DFT results

HSE06 gives a Co substitutional on Ga (CoGa) in monoclinic IGZO (InGaZnO4) (P2/m) (Ga and Zn ordered in rows, charge +1, spin 3/2, about Cs symmetry, nucleus: O with 1 Co at 1.86 Å, 2 Zn at 2.01 Å and 1 Ga at 2.16 Å, 1.86 Å from the atom with the most spin) (remark: the ground state is unsure) a ¹⁷O hyperfine coupling (Axx + Ayy + Azz)/3 of -16.2 MHz, an anisotropic ¹⁷O hyperfine coupling constant b (A∥ = a + 2b) of 4.32 MHz, a net spin within the atom's Voronoi cell of 0.131 electrons, a spin-up minus spin-down s occupation in the atom's PAW sphere of 0.006 electrons and a site-projected net spin of p character (PAW sphere) of 0.109 electrons.
HSE06 predicts that interstitial W in monoclinic HfO2 (P21/c) (charge +3, spin 1/2, about C1 symmetry, nucleus: O with 1 W at 2.05 Å and 4 Hf at 2.13 to 2.51 Å, 2.05 Å from the atom with the most spin) has a ¹⁷O hyperfine coupling (Axx + Ayy + Azz)/3 of -6.00 MHz, an anisotropic ¹⁷O hyperfine coupling constant b (A∥ = a + 2b) of -5.29 MHz, a nuclear quadrupole coupling constant of ¹⁷O of -3.04 MHz, an EFG asymmetry parameter η of 0.83, a net spin within the atom's Voronoi cell of 0.039 electrons and a spin-up minus spin-down s occupation in the atom's PAW sphere of 0.001 electrons.
PBEsol on HSE06 geometries gives Al on Si's site next to C on Si's site in α-quartz SiO2 (P3221) (charge +1, spin 1, about C1 symmetry, nucleus: O with 1 Si at 1.66 Å, with the most spin) a ¹⁷O hyperfine coupling (Axx + Ayy + Azz)/3 of -10.6 MHz, an anisotropic ¹⁷O hyperfine coupling constant b (A∥ = a + 2b) of -58.2 MHz, a nuclear quadrupole coupling constant of ¹⁷O of -13.3 MHz and a net spin within the atom's Voronoi cell of 0.845 electrons.
HSE06 gives a H–N defect pair (H_i–N_O) in α-aluminum oxide (charge +1, spin 1/2, about C1 symmetry, nucleus: O with 4 Al at 1.86 to 2.00 Å, 2.68 Å from the atom with the most spin) a ¹⁷O hyperfine coupling (Axx + Ayy + Azz)/3 of -5.63 MHz, an anisotropic ¹⁷O hyperfine coupling constant b (A∥ = a + 2b) of -6.61 MHz, a nuclear quadrupole coupling constant of ¹⁷O of 2.11 MHz, an EFG asymmetry parameter η of 0.61, a net spin within the atom's Voronoi cell of 0.036 electrons and a spin-up minus spin-down s occupation in the atom's PAW sphere of 0.001 electrons.